Simulation summary

## Zn<sub>6</sub>RuCa<sub>2</sub> (No. 164)
DFT (r2SCAN) results
length of lattice vector a: 5.657 Å
c-axis lattice parameter: 5.822 Å
volumetric mass density: 5.903 g cm⁻³
mean nearest-neighbour distance: 2.665 Å
minimum interatomic distance: 2.559 Å